First-principles data

Calculations on red bronze KMo3O9 [C2/m] with rev-vdW-DF2 yield a magnetic moment of 0.0 μB/atom.

With PBE0, we obtain for vanadium(III) oxychloride [Pmmn] (remark: in its own antiferromagnetic order) a magnetic moment of 0.0 μB/atom.

Calculations on KEuGeS4 [P21] with rVV10 yield a magnetic moment of 0.9 μB/atom.

Calculations on TaNi3 [P21/m] with r²SCANh yield a magnetic moment of 0.0 μB/atom.

Calculations on O3-LiVO2 with r2SCAN (remark: in its own antiferromagnetic order) yield a magnetic moment of 0.0 μB/atom.

With PBE0, we obtain for MnGa4 [Im-3m] a magnetic moment of 0.0 μB/atom.

With r²SCAN+U, we obtain for rhombohedral TiF3 [R-3c] a magnetic moment of 0.2 μB/atom.

With r²SCAN0, we obtain for iron orthosilicate olivine (remark: in its own antiferromagnetic order) a magnetic moment of 0.0 μB/atom.

With OFR2, we obtain for rhombohedral nickel subsulfide a magnetic moment of 0.0 μB/atom.

With RPBE, we obtain for tetragonal Cr5Si3 (remark: in its own antiferromagnetic order) a magnetic moment of 0.0 μB/atom.

With PBEsol, we obtain for TmPt3 [Pm-3m] (remark: 4f moments left out) a magnetic moment of 0.0 μB/atom.

Calculations on YCo3B2 [P6/mmm] with BLYP yield a magnetic moment of 0.0 μB/atom.

With revPBE, we obtain for Pd2HfGa [Fm-3m] a magnetic moment of 0.0 μB/atom.

With r²SCAN+rVV10, we obtain for Ba2Cu3O4Cl2 [I4/mmm] a magnetic moment of 0.1 μB/atom.

With rVV10, we obtain for monoclinic nickel tungstate (remark: in its own antiferromagnetic order) a magnetic moment of 0.0 μB/atom.

In the lab, GdN (Fm-3m) shows a saturation moment per atom of 3.3 μB (0 K). Calculations on NaCl-type gadolinium nitride with BEEF-vdW yield a magnetic moment of 3.5 μB/atom.